Simulation summary

a free-standing (-101) film of 16 cation layers cut from monoclinic (P21/c) Hf0.5Zr0.5O2, Hf and Zr in alternate planes, bare
functional: r²SCAN+rVV10
remark: not checked against measurements; the k-mesh can miss a band edge
EA (bulk band edge, mean of both faces): 2.62 eV

T-phase (P42/nmc) HfO2 (101) film with 5 layers of metal ions and vacuum on both sides, Miller indices referred to a 3.6 × 3.6 × 5.2 Å cell, 1 HCl adsorbed per 45 Å² surface cell on each side
functional: one-shot HSE06 on r²SCAN+rVV10 orbitals and geometries
remark: not checked against measurements; sensitive to the arrangement of H; the k-mesh can miss a band edge
EA (bulk band edge, mean of both faces): 2.50 eV

M-phase (P21/c) ZrO2 (-111) film with 8 layers of metal ions and vacuum on both sides, 4 H2O adsorbed on each surface per 44 Å² cell
functional: r²SCAN+rVV10
remark: not checked against measurements; some molecules are loosely bound and turn easily; sensitive to the arrangement of H; the k-mesh can miss a band edge
E_EA from the bulk CB edge on the high-vacuum-level side of the film: 1.49 eV
E_ea relative to the bulk conduction-band edge (face with the lower vacuum energy): 1.43 eV

4-cation-layer rutile (P42/mnm) TiO2(110) slab in vacuum, 2×1 slab, coverage of 1 NH3 per 38 Å² on each face
functional: one-shot HSE06 on r²SCAN+rVV10 orbitals and geometries
remark: not checked against measurements; sensitive to the arrangement of H; one-shot gaps come out too wide in this compound; the k-mesh can miss a band edge
EA (bulk band edge, mean of both faces): 2.46 eV